Computed values

1T-vanadium disulfide (space group P-3m1) was studied in r²SCAN, where its net magnetic moment μ equals 0.33 μ_B/atom.